Calculated properties

HSE06 hybrid DFT predicts that a Cl_{Te} center (site 2 of 4) in triclinic Cd3STe2 (P1, triclinic) (1 in 8) (remark: doubtful: it includes the strain energy of another functional's geometry) has a substitutional energy of 0.36 eV. DFT-LDA gives monoclinic Sb2Te2Se3 (C2/m, monoclinic) a theoretical bandgap of 0.00 eV. r2SCAN meta-GGA predicts that the (111) surface of Rb2PdF6 (Fm-3m) (4.9 Å film) has an ionization potential (IP) of 7.28 eV. DFT (PBEsol) gives orthorhombic CaMg5ZnCu (Imm2, orthorhombic) a formation energy per atom of -0.07 eV/atom. DFT (PBEsol) gives the (11-20) surface of NbCuSe2 (P63mc) (7.0 Å film) a workfunction of 4.49 eV. PET-OMat-S (machine-learned potential) gives tetragonal Hf2MoPb (P4/mmm, tetragonal) (remark: doubtful: it relaxed to a cell whose proportions differ from the given one's by over 8%) a V/N of 21.0 Å³ per atom. DFT (PBEsol) predicts that monoclinic MgCu9Sn2 (C2/m, monoclinic) has a D(E) averaged from about 0.4 eV below to about 0.4 eV above E_F of 0.340 states/eV per atom. HSEsol predicts that the (100) facet of orthorhombic Cd5S2Se3 (Imm2, orthorhombic) (8.5 Å film) has an ionization potential (IP) of 6.43 eV. r2SCAN meta-GGA gives an Y_{Pu} center in hexagonal plutonium trihydride (P63/mmc, hexagonal) (1 in 6) (remark: not the ground state) a substitutional energy of -0.49 eV. DFT (PBEsol) gives orthorhombic Ru2Cu7PtAl4 (Amm2, orthorhombic) a D(E) averaged from about 0.4 eV below to about 0.4 eV above E_F of 0.648 states/eV per atom, a maximum phonon frequency at Γ (simulation cell) of 369.4 cm⁻¹ and a formation energy referenced to the I4mm phases of RuCu4Al2 and RuPt4Al2 of -49.54 meV per atom. DFT (PBEsol) gives a (001) film of RaCrS2 (about 9 Å thick (on the ordered crystal's own axes), with O for the outermost S) a net spin moment of 0.94 Bohr magnetons per atom. r2SCAN meta-GGA gives TaNb3C5 (Cm) a theoretical bandgap of 0.00 eV. optB88-vdW predicts that an Ag_{Pd} center (site 1 of 4) in triclinic Pt3Pd7 (P-1, triclinic) (1 in 21) has a D(E) averaged from about 0.4 eV below to about 0.4 eV above E_F of 1.581 states/eV per atom. DFT (PBEsol) gives the (101) surface of Zr5Mo (P4/mmm) (12.7 Å film) (remark: doubtful: the cells may differ in a second way, such as a distortion that only some of them made, so their differences needn't come from the stated change) a surface energy γ of 2.00 J m-2. r2SCAN meta-GGA gives triclinic Lu5ScSe4S4 (P1, triclinic) a D(E) averaged from about 0.4 eV below to about 0.4 eV above E_F of 0.254 states/eV per atom and a formation energy referenced to the C2/m phases of Sc3Se2S2 and Lu3Se2S2 of 0.230 meV per atom. PET-OMat-S (machine-learned potential) gives Ti2RuCoSi2 (Pmn21) a formation energy per atom of -0.80 eV/atom. r2SCAN meta-GGA predicts that monoclinic H2V2O5 (C2/m, monoclinic) has a formation energy per atom of -2.06 eV/atom. r2SCAN+rVV10 predicts that F substituting for O (site 6 of 12) in γ-CuMoO4 (P-1) (1 in 24) has a total spin moment m_s of the cell of 5 Bohr magnetons and a largest single-site spin moment (m_max) of 0.673 Bohr magnetons. r2SCAN meta-GGA predicts that trigonal KRuTeO6 (P312, trigonal) (remark: not the ground state) has a net spin moment of 0.33 Bohr magnetons per atom. AM05 gives a neutral O_{i} center in double perovskite Cs2NaSbCl6 (Fm-3m, cubic) (30-atom cell) a theoretical largest E_g near the Fermi energy of 2.500 eV and a theoretical energy gap between occupied and unoccupied states of 2.500 eV. HSE06 hybrid DFT gives a neutral V_{N} center in a sheet of GaBNP (32-atom cell) (remark: doubtful) an ionization potential (IP) of 4.40 eV. DFT (PBEsol) gives cubic Fe8Al7Pt (Fd-3m, cubic) (far pair) (remark: doubtful) a D(E) averaged from about 0.4 eV below to about 0.4 eV above E_F of 1.163 states/eV per atom, a spin polarization near the Fermi level of -38.23 %, a total spin moment m_s of the cell of 8.7 Bohr magnetons and a largest single-site spin moment (m_max) of 1.226 Bohr magnetons. rev-vdW-DF2 predicts that a Cd_{Al} center (12-fold site) in tetragonal CaRhAl5 (P4/mmm, tetragonal) (1 in 20) (remark: doubtful: it includes the strain energy of another functional's geometry) has a substitutional energy of 0.29 eV. HSE06 hybrid DFT predicts that the (100) facet of tetragonal CeOsSi3 (I4mm, tetragonal) (6.2 Å film) has a D(E) averaged from about 0.2 eV below to about 0.2 eV above E_F of 0.580 states/eV per atom. r2SCAN+SOC gives tetragonal TaNbW2 (P4/mmm, tetragonal) a V/N of 16.8 Å³ per atom. DFT-LDA gives a neutral Al vacancy (next to 2 Al, 2 As and 4 P) in Al2PAs (C2/m) (32-atom cell) (remark: doubtful) a D(E) averaged from about 0.4 eV below to about 0.4 eV above E_F of 0.343 states/eV per atom. r2SCAN meta-GGA gives cubic Cu3AsS4 (P-43m, cubic) a D(E) averaged from about 0.4 eV below to about 0.4 eV above E_F of 0.341 states/eV per atom. PBEsol+SOC gives UGeO4 (I41/a) a largest single-site spin moment (m_max) of 1.610 Bohr magnetons and a largest magnitude of the atomic orbital moment μ_L of 2.194 Bohr magnetons. PET-OMat-S (machine-learned potential) gives the (100) facet of tetragonal Ru4FeIr4 (I4/mmm, tetragonal) (8.0 Å film) a surface energy γ of 2.87 J m-2. HISS predicts that the (110) facet of orthorhombic Hf2NiC (Cmcm, orthorhombic) (9.8 Å film) (remark: doubtful: it includes the strain energy of another functional's geometry) has a surface energy γ of 2.83 J m-2. MACE-MPA-0 (machine-learned potential) predicts that Y4SiGeS2 (I-4m2) has a Hill shear modulus of 45.72 GPa, a VRH Young's modulus of 114.1 GPa, a C11 of 186.8 GPa, a C12 of 22.66 GPa, a C13 of 20.39 GPa and a C33 of 177.3 GPa. r2SCAN meta-GGA gives monoclinic Ge5S2SeTe2 (Cm, monoclinic) (remark: doubtful: it includes the strain energy of another functional's geometry) a formation energy per atom of -0.07 eV/atom.